LDA run on CaTiO3–CaHfO3 perovskite superlattice with (111) orientation, 2 and 2 cation planes in turn, stress-free, space group Pc, pseudocubic axes a ≤ b ≤ c (remark: the same calculation in r2SCAN+rVV10 missed its lab check) finished: soft-mode frequency along a = 95 cm-1, soft-mode frequency along b = 126 cm-1, soft-mode frequency along c = 126 cm-1, soft-mode share of the ionic permittivity along a = 0.14, soft-mode share of the ionic permittivity along b = 0.12, soft-mode share of the ionic permittivity along c = 0.12
r2SCAN+rVV10 run on perovskite compound PbTiO3, (110) film at -2% biaxial strain, space group Pm, pseudocubic axes a ≤ b (remark: this method missed its lab check; the cell is polar, so this may be a frozen ferroelectric's response; r2SCAN+rVV10 missed a lab check of how strain shifts anatase's soft mode) finished: soft-mode frequency along a = 80 cm-1, soft-mode frequency along b = 80 cm-1, soft-mode frequency along c = 74 cm-1, soft-mode share of the ionic permittivity along a = 0.76, soft-mode share of the ionic permittivity along b = 0.26, soft-mode share of the ionic permittivity along c = 0.81
r2SCAN+rVV10 run on perovskite (BaZrO3)_8 cell with 1 O missing and Ca occupying 1 of the Zr positions, lowest arrangement found, stress-free, space group Pm, pseudocubic axes a ≤ b ≤ c (remark: this method missed its lab check; the cell is polar, so this may be a frozen ferroelectric's response) finished: soft-mode frequency along a = 103 cm-1, soft-mode frequency along b = 127 cm-1, soft-mode frequency along c = 132 cm-1, soft-mode share of the ionic permittivity along a = 0.18, soft-mode share of the ionic permittivity along b = 0.14, soft-mode share of the ionic permittivity along c = 0.20
PBEsol run on SrO/BaO superlattice (rock salt, (111) orientation), 3 and 1 cation planes in turn, stress-free, space group R-3m, pseudocubic axes a ≤ b ≤ c (remark: the same calculation in r2SCAN+rVV10 missed its lab check) finished: soft-mode frequency along a = 171 cm-1, soft-mode frequency along b = 171 cm-1, soft-mode frequency along c = 171 cm-1, soft-mode share of the ionic permittivity along a = 0.58, soft-mode share of the ionic permittivity along b = 0.58, soft-mode share of the ionic permittivity along c = 0.58